Simulation summary

Within PBE+D3(BJ), GaAl11 in Amm2 is found to have a D(E) averaged from about 0.4 eV below to about 0.4 eV above EF of 0.381 states/eV per atom.
Within PBEsol, NbV4Si3 in I4/mcm is found to have a D(E) averaged from about 0.4 eV below to about 0.4 eV above EF of 0.754 states/eV per atom.
Within PBEsol, Ta2NbN3 in P-6m2 is found to have a D(E) averaged from about 0.4 eV below to about 0.4 eV above EF of 0.085 states/eV per atom and an energy difference ΔE with respect to the Imm2 arrangement having 50% dissimilar-atom pairs of 0.419 meV/atom.
Within GFN1-xTB (tight binding), NbTi3O8 in C2/m (-1.2% biaxial strain in the (001) plane) is found to have a D(E) averaged from about 0.4 eV below to about 0.4 eV above EF of 0.391 states/eV per atom, a strain energy per atom of 1.897 meV/atom and a mean in-plane normal stress in the tension-positive convention of -2.819 GPa.
Within PBE+D3(BJ), ZnCuIn4O8 in F-43m is found to have a D(E) averaged from about 0.4 eV below to about 0.4 eV above EF of 0.257 states/eV per atom, a spin polarisation in the vicinity of the Fermi level of -74.53 % and a highest spin moment of any atom of 0.588 μB.
Within r2SCAN+rVV10, MnP-type PdSi in Pnma is found to have a D(E) averaged from about 0.4 eV below to about 0.4 eV above EF of 0.245 states/eV per atom.
Ta4CN in P-3 was studied in PBE+rVV10L, where its D(E) averaged from about 0.4 eV below to about 0.4 eV above EF equals 0.326 states/eV per atom.
Within LAK, ScB2As3 in Cmc21 (at 16 GPa) is found to have a D(E) averaged from about 0.4 eV below to about 0.4 eV above EF of 0.215 states/eV per atom.
Zr3NbO8 in Pmm2 was studied in r2SCAN (remark: doubtful), where its D(E) averaged from about 0.4 eV below to about 0.4 eV above EF equals 0.306 states/eV per atom.
Ge5C7 in P3m1 (-3% biaxial strain in the (0001) plane) was studied in LDA, where its D(E) averaged from about 0.4 eV below to about 0.4 eV above EF equals 0.144 states/eV per atom.
Within r2SCAN, WMoN2 in P3m1 (+1.5% shear strain between [1-100] and [11-20]) is found to have a D(E) averaged from about 0.4 eV below to about 0.4 eV above EF of 0.360 states/eV per atom, a strain energy per atom of 1.454 meV/atom and a shearing stress of 3.049 GPa.
WMo2VS8 in Pmm2 was studied in PBE, where its D(E) averaged from about 0.4 eV below to about 0.4 eV above EF equals 0.244 states/eV per atom.